Calculated properties

compound & symmetry & method & mean electron effective mass [m_e] \\
\hline
RbGeH3 & P2_1/m, no. 11 & GAM & 0.38 \\